Q: What does r²SCAN+rVV10 give for the etch step (*O)2SiF2 + HF(g) + H2O(g) → (*O)SiF3 + *OH + H2O(g) (HF breaking the Si-O back bond, with H2O as the proton's relay; once the site has reacted with 1 HF) on amorphous SiO2 slab carrying 4.1 F atoms per nm² of surface (cleavage of the 1.60 Å bond of the Si initially coordinated by F at 1.56 and 1.57 Å and O at 1.60 and 1.60 Å, cell area 1.45 nm²) (remark: this method missed its lab check on barriers; a barrierless path may exist; a higher saddle may lie on the way; one patch of a glass that a learned potential made; one site of one small amorphous model; the saddle covers only a later part of the step; the saddle covers only part of the step; the surface is metastable, as it has a lower form)?
A: The reverse barrier from the adsorbed products is 0.36 eV.

Q: What does RPBE//r²SCAN+rVV10 give for the etch step (*Si)2SiF2 + Br2(g) → (*Si)SiBrF2 + *SiBr (Br2 breaking the Si-Si back bond; once the site has reacted with 1 F2) on (111)-oriented silicon in which every top surface atom carries one F atom (A_cell = 1.15 nm²) (remark: r2SCAN+rVV10 missed its lab check on barriers; a lower path may exist; an adsorbed atom starts beneath the surface; other bonds change too)?
A: The activation energy of the reverse reaction is 1.29 eV.

Q: What does HSE06-D3(BJ)//r²SCAN+rVV10 with a CCSD(T) cluster correction give for the etch step (*N)2SiF2 + HCl(g) → (*N)SiClF2 + *NH (HCl breaking the Si-N back bond; once the site has reacted with 1 HF; the site also has a dative bond to *NH2) on β-phase Si3N4 (0001) surface functionalized with fluorine at 6.0 atoms/nm² and NH at 6.0 groups/nm² (A_cell = 1.50 nm²) (remark: r2SCAN+rVV10 missed its lab check on barriers; other bonds change too)?
A: The activation energy of the reverse reaction is 3.06 eV.